Calculated properties

monoclinic WSbO5 (space group No. 7) was studied in r²SCAN+rVV10, where its computed energy band gap equals 1.6 eV.
triclinic Ti2VTeSe4 (space group No. 2) was studied in r²SCAN+rVV10 (remark: without spin-orbit coupling), where its computed energy band gap equals 0.1 eV.
Within r²SCAN+rVV10, orthorhombic SnGeO (space group No. 63) is found to have a computed energy band gap of 0.0 eV.
Within hybrid DFT (HSE06), rhombohedral Cd3IrO6 (space group No. 146) is found to have a computed energy band gap of 1.6 eV.
Within HSE06 with spin-orbit coupling, orthorhombic Pb9Ti5O28 (space group No. 65) is found to have a computed energy band gap of 0.2 eV.
Within r²SCAN+rVV10, orthorhombic ZrCoNi2P (space group No. 64) is found to have a computed energy band gap of 0.0 eV.
Within DFT (r2SCAN), monoclinic BiVO4 (space group No. 14) is found to have a computed energy band gap of 2.0 eV.
Within DFT (LDA), beta-Ca2SiO4 (space group P21/c) is found to have a computed energy band gap of 5.1 eV.
2H-BaMnO3 (space group No. 194) was studied in hybrid DFT (HSE06), where its computed energy band gap equals 3.9 eV.
monoclinic Y4InN5 (space group No. 10) was studied in DFT (r2SCAN), where its computed energy band gap equals 1.0 eV.
Within r²SCAN+U+rVV10, Co2B6O9ClF2(NO3) (space group R-3) is found to have a computed energy band gap of 2.4 eV.
Within r²SCAN+rVV10, monoclinic Zn2BeIn4Te9 (space group No. 5) is found to have a computed energy band gap of 1.2 eV.